Simulation summary

| formula | symmetry | system | theory | surface energy [J/m2] |
|---|---|---|---|---|
| (001)-oriented Zr8Cu surface | I4/mmm | 4.2 Å film | GGA-PBEsol | 1.49 |